Computed values

a single N-for-O substitution in an amorphous InGaZnO4 model obtained by cooling at 270 K ps⁻¹ was studied in DD-PBE0 (remark: a learned potential made the glass; not checked against measurements, and a related check on crystals missed; the sites that gave a value needn't be typical), where its RMS deviation of the O vacancy filling reaction energy from its site average (source ½N2, q = 0 unfilled and -1 filled, electron chemical potential at the CBM) equals 0.55 eV and its RMS deviation of the O vacancy filling reaction energy from its site average (source ½N2, q = +2 unfilled and -1 filled, electron chemical potential at the CBM) equals 0.96 eV.

Within HISS, Cl_O in amorphous In-Ga-Zn-O (In:Ga:Zn = 4:2:3) (remark: a learned potential made the glass; not checked against measurements) is found to have an RMS deviation of the O vacancy filling reaction energy from its site average (source ½Cl2, q = 0 unfilled and +1 filled, electron chemical potential at the CBM) of 0.27 eV and an RMS deviation of the O vacancy filling reaction energy from its site average (source ½Cl2, q = +2 unfilled and +1 filled, electron chemical potential at the CBM) of 0.46 eV.